1. PtK$_{2}$Sb$_{2}$ (Cmcm): HSE06 lowest zone-centre optic mode frequency (negative when imaginary) 12.23 cm⁻¹
2. L12 Ni3Sn (Pm-3m), +3% biaxial strain in the (001) plane, other dimensions held: r²SCAN mean NN distance 2.647 Å, distance from nickel to the closest atom in its first coordination shell 2.647 Å, distance from nickel to the furthest atom in its first coordination sphere 2.686 Å
3. Ta$_{2}$W$_{2}$C$_{3}$ (C2/m): HSE06 θ$_{D}$ from the mean sound velocity 494.5 K
4. half-Heusler PtHfGe: r2SCANh theoretical E$_{gap}$ 1.68 eV